Computed values

crystal	symmetry	case	functional	remark	result
amorphous-phase InGaZnO₄	-	In atom (with a share of the trapped electrons; neighbours O at 2.14 and 2.33 Å; nearest metal Zn at 3.24 Å; 2.86 Å from the defect) at interstitial H (charge -1; as a hydroxyl; nearest metals Ga at 2.3 Å, In at 2.8 Å, In at 2.9 Å, In at 3.2 Å and In at 3.3 Å)	LAK ΔSCF on r2SCAN geometries	not checked against measurements; a learned potential made the glass; it may ionize in a larger cell; metals trap two of the electrons, and in HSE06 such forms are almost never as stable as charge +1; without the cell's charged background, about 0.2 eV higher per unit of positive charge	ΔE_B(In 3d) with respect to the pristine-film In average -0.70 eV
CaGe2	P63mc	-	r2SCAN meta-GGA	-	a-axis lattice constant 4.000 Å; length of lattice vector c 10.152 Å